Within r²SCAN, Ag2V3 (space group I4/mmm, tetragonal) is found to have a lowest optical phonon at the zone centre (negative if imaginary) of 95.58 cm⁻¹. IrRu (space group P4/mmm, tetragonal) was studied in PBEsol (remark: without LO-TO splitting), where its highest zone-center phonon equals 179 cm⁻¹. Within HLE17, Ti2BaSrN4 (space group P4mm, tetragonal) (remark: doubtful) is found to have a hole mass (harmonic mean over directions) of 1.017 m_e. GaScN2 (space group R-3m, rhombohedral) (+1% uniaxial strain parallel to [0001]) was studied in PET-OMat-S+D3(BJ) (machine-learned potential), where its mean lattice thermal conductivity at 300 K equals 9.811 W/(m K), its lattice thermal conductivity across the c axis at 300 K equals 10.50 W/(m K), its lattice thermal conductivity along the c axis at 300 K equals 8.428 W/(m K) and its mean lattice thermal conductivity at 300 K with a single isotope of each element equals 9.856 W/(m K). NiCuV6 (space group Pm-3, cubic) was studied in PBEsol, where its bulk modulus equals 209 GPa. Within BEEF-vdW, AgAu5 (space group P2/m, monoclinic) is found to have a volume of 18.6 Å³ per atom. Within PBEsol, InMnAgS3 (space group P1, triclinic) ((001) plane strained biaxially by +2%) is found to have a volume of 22.8 Å³ per atom. BiAg2AsO6 (space group C2, monoclinic) was studied in PBEsol (remark: without LO-TO splitting), where its highest zone-center phonon equals 607 cm⁻¹. InScB2N4 (space group I-42m) was studied in PET-OMAD-S (machine-learned potential), where its volume equals 9.6 Å³ per atom. LaYCu2O2Te2 (space group P4mm) was studied in PBEsol, where its bulk modulus equals 79 GPa. Bi2Ag2LaSr (space group P-3m1, trigonal) was studied in HSE06 (remark: without LO-TO splitting), where its highest zone-center phonon equals 139 cm⁻¹. Within MEAM (force field), L10 CoPt (space group P4/mmm) (-2.4% uniaxial strain along [110]) is found to have an energy relative to the unstrained cell of 3.470 meV/atom and a uniaxial stress, positive in tension of -3.329 GPa. Within WC, InAu (space group I41/amd, tetragonal) (remark: doubtful) is found to have a mean Fermi velocity of 9.795 10⁵ m/s. YHgOSe (space group C2, monoclinic) was studied in WC, where its hole mass (harmonic mean over directions) equals 0.677 m_e. Te4As3PI4 (space group P3m1, trigonal) ([1-100] axis strained by +2.4%, remaining dimensions unchanged) was studied in r²SCAN+D3(BJ), where its calculated smallest direct gap equals 1.155 eV. AlHg2CuSe4 (space group I-42m, tetragonal) was studied in MACE-MPA-0 (machine-learned potential), where its volume equals 26.4 Å³ per atom.